We ran HSE06 hybrid DFT on NaAgCdS2 (space group P3m1) and found that its calculated direct band gap is 0.864 eV. We ran r2SCAN meta-GGA on ordered Sn₀.₂₅Ge₀.₅Si₀.₂₅O₂ (space group Immm, No. 71) and found that its calculated direct band gap is 2.883 eV. We ran r²SCAN0 on NiScAs (space group F4̄3m, No. 216) (under biaxial strain of -1.5% in the (001) plane, other dimensions fixed) and found that its calculated direct band gap is 2.260 eV. When ordered Cd₀.₄Zn₀.₆O (space group R3m, No. 160) is calculated with HSE06 hybrid DFT, the calculated direct band gap is 1.200 eV. In experiments on Cd0.4Zn0.6O (alloy, wurtzite, P63mc), the optical gap is 2.95 eV (direct, electrodeposited polycrystalline film, optical transmission). We ran HSE06 hybrid DFT on LiNaGeF₆ (space group P312, No. 149) and found that its calculated direct band gap is 9.037 eV. We ran HISS+SOC on Cd3HgZn2Te6 (space group P3m1) (at 1 GPa) and found that its calculated direct band gap is 1.173 eV. When vacancy-ordered double perovskite SnRb₂Br₆ is calculated with PBE0@PBE, the calculated direct band gap is 3.051 eV. When Bi₂SrO₄ (space group R3̄m, No. 166) (under uniaxial strain of +4.5% in the [112̄0] direction) is calculated with optB86b-vdW, the calculated direct band gap is 2.458 eV. We ran rSCAN on Lu2C3N6 (space group R32) (+1.5% biaxial strain in the (10-10) plane) and found that its calculated direct band gap is 4.017 eV. We ran CAM-B3LYP on SnHg₂CdTe₄ (space group I4̄, No. 82) (at the lattice parameters of CdHg₂ZnTe₄) and found that its calculated direct band gap is 3.796 eV. We ran optB88-vdW on CdCs₂GeCl₆ (space group Fm3̄m, No. 225) and found that its calculated direct band gap is 2.600 eV. When VAg₃Te₄ (space group P4̄3m, No. 215) is calculated with AM05, the calculated direct band gap is 0.678 eV. When Al₂GaSc₃N₆ (space group P3m1, No. 156) is calculated with HSE06 hybrid DFT, the calculated direct band gap is 4.327 eV. We ran HSE06 hybrid DFT on CdHgMg5S7 (space group R3m) and found that its calculated direct band gap is 2.303 eV. When ScRbGeCl₆ (space group P312, No. 149) (biaxial ε∥ = -2.25%, (101̄0) plane) is calculated with DSH, the calculated direct band gap is 6.283 eV. We ran TM on GeSiC2 (space group P-6m2) (at 1.5 GPa) and found that its calculated direct band gap is 1.643 eV. When LaAsO₄ (space group I4₁/amd, No. 141) is calculated with DD-RSH-CAM, the calculated direct band gap is 8.266 eV. We ran DD-r²SCANH on VAg₂PO₆ (space group C2/m, No. 12) (biaxial ε∥ = -1%, (010) plane) and found that its calculated direct band gap is 3.817 eV. When Ag₃Rb₂FrP₂ (space group R3̄m, No. 166) is calculated with HSE06 hybrid DFT, the calculated direct band gap is 2.009 eV. We ran HSE06+D3(BJ) on H₂AlCl₅ (space group P1, No. 1) and found that its calculated direct band gap is 6.862 eV. When ordered Rb₀.₅Na₀.₅Br (space group R3̄m, No. 166) is calculated with r2SCAN meta-GGA, the calculated direct band gap is 4.767 eV. We ran evGW@r²SCAN on GeSi3 (space group Cmcm) and found that its calculated direct band gap is 1.264 eV. We ran WC on AuRb₂I (space group Cmcm, No. 63) (remark: doubtful: the gap is so narrow that the bands may be crossed or inverted) and found that its calculated direct band gap is 0.123 eV. We ran HSE06 hybrid DFT on SnMn₂S₄ (space group Cmmm, No. 65) ([010]–[100] shear strain: +0.75%) and found that its calculated direct band gap is 2.099 eV, its largest atomic spin magnetic moment is 4.546 Bohr magnetons, its E_strain is 0.132 meV atom⁻¹ and its τ is 0.276 GPa.